Within LAK on r²SCAN geometries, an In atom (neighbours O at 2.08, 2.09, 2.16 and 2.16 Å; H at 1.87 Å; nearest metal Ga at 3.17 Å; 1.87 Å from the defect) at an O vacancy holding one H (charge +1; as H on metal; the missing O was bonded to 2 In and 1 Ga; nearest metals In at 2.0 Å, Ga at 2.0 Å, In at 2.1 Å, Ga at 3.0 Å and In at 3.5 Å) in amorphous InGaZnO4 of low density (5.24 g/cm³) (remark: such values missed their lab check, which had only other elements; a learned potential made the glass; the sign means little, as η is near 1) is found to have a ¹¹⁵In quadrupolar coupling constant C_Q of -258 MHz and an asymmetry η_Q of the quadrupole coupling tensor of 0.93.